First-principles data

Calculations on monoclinic CuCrP₂S₆ (space group P2₁/c) with r2SCAN+rVV10 yield a bulk modulus of 38 GPa.
With r²SCAN, we obtain for hexagonal NbS (space group P6̄m2) a bulk modulus of 189 GPa.
With r²SCAN, we obtain for hexagonal Ti₂ReC₃ (space group P6₃/mmc) a bulk modulus of 306 GPa.
Calculations on Sr2PbTi4SnO12 (space group Pmm2) with r²SCAN yield a bulk modulus of 73 GPa.